First-principles data

Calculations on the band of the antisymmetric Ir-C stretch of CH bonded to two C and Ir (mixed with the skeletal bend at CH bonded to two C and Ir; rock of CH2 bonded to two C; the higher in wavenumber of 2 such; 2 modes per cell) at the reacting site after the step O-H* + Ir(EtCp)(cod) → O-Ir(cod)* + EtCpH (cod = 1,5-cyclooctadiene) on (101)-oriented alpha-cristobalite SiO2 with 4.9 Q3 Si-OH surface sites per nm² (1.6 nm² supercell) with rev-vdW-DF2 (remark: such values missed their lab check in r2SCAN+rVV10; the product may have lower forms) yield an ω_harm (intensity-weighted mean) of 497 1/cm.